Calculated properties

crystal, space group, system, functional, defect formation energy [eV]
PrFeGe3, I4mm, "neutral Ge vacancy, site 2a at 0 0 0.56, Ge-rich", r²SCAN, 1.40
Rb2W3O9(TeO3), P31c, "neutral oxygen vacancy (VO), Wyckoff position 6c at (0.13, 0.26, 0.88), O-rich limit", r²SCAN, 3.20
SiAsTe3, R-3, "neutral tellurium vacancy (VTe), Te-rich growth conditions", r2SCAN+rVV10, 1.50
La6P2Se3S, C2/m, "neutral selenium vacancy (VSe), 4i site at (0.33, 0, 0.67), Se-rich conditions", r2SCAN+rVV10, 5.13
Ba2Bi2O7, Imma, "neutral oxygen vacancy (VO), Wyckoff position 8h (0, 0.09, 0.29), in the O-rich limit", r²SCAN, 1.26
Pb2O(CO3), P212121, "neutral Pb vacancy, site 4a at 0.05 0.24 0.65, Pb-rich", r²SCAN, 4.51
Co5B2P, I4/mcm, "neutral phosphorus vacancy (VP), P-rich growth conditions", r²SCAN, 2.36
CoNi3Si4, P21/m, "neutral nickel vacancy (VNi), in the nickel-rich limit, 2e position at fractional coordinates 0.51, 0.25, 0.6", r²SCAN, 2.12
Hg4CdTe5, P3m1, "neutral cadmium vacancy (VCd), Wyckoff position 1b at (1/3, 2/3, 0.1), in the Cd-rich limit", r2SCAN+rVV10, 2.31
Ba2ZrTiO6, Fm-3m, "neutral Zr vacancy, Zr-rich", r²SCAN, 14.18
Sr2Cu2O5, Pbam, "neutral strontium vacancy (VSr), Sr-rich growth conditions", r²SCAN, 9.38
Y2MoO6, C2/c, "neutral Y vacancy, site 4e at 0 0.64 0.25, Y-rich", r²SCAN, 11.58
Zn4P6ON12, I-43m, "neutral P vacancy, P-rich", r²SCAN, 8.41
CsSn2Cl5, I4/mcm, "neutral cesium vacancy (VCs), Cs-rich growth conditions", r2SCAN+rVV10, 5.51
Cs3Re3S4I4, Fm-3m, "neutral rhenium vacancy (VRe), Re-rich growth conditions", r2SCAN+rVV10, 4.31
chalcopyrite AgGaS2, I-42d, "neutral S vacancy, S-rich", r²SCAN, 2.58